Simulation summary

the reaction Ru(C2H5)Cp(CO)2* → Ru(C2H4)Cp(CO)2* + H* on Ru(0001) precovered with 5.0 C2H5 per nm² (periodic surface cell of 1.59 square nanometres) was studied in r²SCAN+rVV10//rev-vdW-DF2 (remark: the same calculation in rev-vdW-DF2 missed its lab check on clean surfaces' barriers; the layer rearranges into a higher form than its reference, and a lower one may exist; the search may have missed a lower arrangement of the layer; it binds differently on the clean surface), where its energy of the transition state less that on the clean surface, both relative to the gas equals 2.11 eV.